Calculated properties

We ran PBE+D3(BJ) on trigonal VSnSe$_4$ (P$\bar{3}$m1) (under uniaxial strain of -2% in the [11$\bar{2}$0] direction) and found that its total magnetic moment per atom is 0.19 μ_B/atom.
When cubic Fe$_3$Rh$_2$Ge (Fd$\bar{3}$m) is calculated with PBE, the highest spin moment of any atom is 3.060 μ_B.